First-principles data

* CaMgTa₄O₁₀ [Amm2, No. 38]: DFT (r2SCAN) ΔE_f -2.71 eV/atom
* Zr₂Co₂Li [Immm, No. 71]: DFT (r2SCAN) ΔE_f -0.06 eV/atom
* MnIn₂Al₆ [P-62c, No. 190]: SevenNet-l3i5 (machine-learned potential) ΔE_f 0.06 eV/atom
* CoSn₂ [I4/mcm, No. 140]: hybrid DFT (HSE06) (remark: doubtful: it includes the strain energy of another functional's geometry) ΔE_f 0.15 eV/atom
* Ag₆PNbS₈ [P-4m2, No. 115]: SevenNet-l3i5 (machine-learned potential) ΔE_f -0.33 eV/atom
* LiRhS₂ [R-3m, No. 166]: DFT-LDA ΔE_f -1.06 eV/atom
* Mg6O5Se [C2/m]: MACE-MPA-0 (machine-learned potential) ΔE_f -2.34 eV/atom
* Ag₂NiGeSe₄ [I-4, No. 82], ferromagnetic configuration: hybrid DFT (HSE06) (remark: doubtful) ΔE_f -0.34 eV/atom